Calculated properties

formula; space group; method; electronic density of states at the Fermi level N(E_F) [per eV per atom]
Pt₅MgAs; P4/mmm, no. 123; r2SCAN; 0.39
Ru₂GeSb; Pmc2₁, no. 26; r2SCAN; 0.29
C14 Os₂Nd; -; r2SCAN; 0.98
Ce₃KRb₄Se₈; R3̄m, no. 166; r2SCAN+rVV10; 0.94
NbMgTeO₆; P3̄1c, no. 163; r2SCAN; 0.085
Ag₄La₃Ba; P4/mmm, no. 123; r2SCAN; 0.77
Au₃Y₂La₂; I2₁3, no. 199; r2SCAN; 0.99
Cu₈Ni₄Y; I4/mmm, no. 139; r2SCAN; 0.48
VNb₂Ti₆; C2/m, no. 12; r2SCAN; 1.20
InAg₉Mg₂La₂; C222, no. 21; r2SCAN; 0.49
Pd₂PbO₄; I4₁/a, no. 88; r2SCAN; 0.45
AlAu₃La₃; C2/m, no. 12; r2SCAN; 0.83